DFT results

CH3CH2CH3 surface species on an WSi2(112) slab (tetragonal, Si-terminated) by r2SCAN+rVV10//rev-vdW-DF2 (remark: the same calculation in rev-vdW-DF2 missed its lab check) → binding energy to the surface (negative if bound) -0.32 eV, formation energy referenced to gas-phase CH4 and H2 1.19 eV
CuAu-ordered GaAlAs2, interstitial silicon atom, chemically ordered alloy, elemental reservoirs (Δμi = 0 for all species) by r2SCAN with HSE06 band edges (remark: a lower state may be missing; not checked against measurements) → midgap formation energy 4.05 eV, most stable charge state with the Fermi level at midgap 0.00 e
gaseous SnMe3(NSi2H6), name: (disilylamido)trimethyltin by ωB97M-V//ωB97X-D3(BJ) (remark: not checked against measurements; the ion is at best metastable) → adiabatic electron affinity EA_ad -0.02 eV, anion vertical detachment energy 1.83 eV
gas-phase dissociative electron attachment e⁻ + SbH2(NMe2) → SbH(NMe2)⁻ + H by PBE0-D3(BJ)//ωB97X-D3(BJ) (remark: not checked against measurements) → thermodynamic energy threshold E_thr at 0 K 1.46 eV